Computed values

1. CH3N(CH3)CHC(CH3)(O)O* → CH3N(CH)CH3* + CH3C(O)O* on Cu(111): harmonic transition-state theory on optB88-vdW//rev-vdW-DF2 (remark: the same calculation in rev-vdW-DF2 missed its lab check on barriers) lg(k_fwd/s⁻¹) at 200 °C 8.1, lg(k_fwd/s⁻¹) at 300 °C 9.0, lg(k_fwd/s⁻¹) at 400 °C 9.6, log10 of the reverse rate coefficient in s⁻¹ per surface site at 300 °C, for unit coverages of the reacting species 1.8